monoclinic ZrO2 (P21/c), N on O's site next to Ta on Zr's site, charge -1, spin 1/2, on the O site with 4 Zr at a mean 2.21 Å, about C1 symmetry, nucleus: Ta with 6 O at 2.06 to 2.26 Å and 1 N at 2.11 Å, part of the defect and with the most spin / DD-PBE0 on HSE06 geometries (remark: transition-metal guests' couplings missed their lab check; the orbital term is left out, and may be large; the isotropic part lacks core polarization) / axial ¹⁸¹Ta hyperfine coupling b (A∥ = a + 2b): 67.2 MHz
m-HfO2, Ta_Hf-Mg_Hf pair, charge -2, spin 1/2, about C1 symmetry, nucleus: Ta with 7 O at 1.98 to 2.25 Å, part of the defect and with the most spin / PBEsol on HSE06 geometries (remark: transition-metal guests' couplings missed their lab check; the orbital term is left out, and may be large; the isotropic part lacks core polarization) / axial ¹⁸¹Ta hyperfine coupling b (A∥ = a + 2b): -59.2 MHz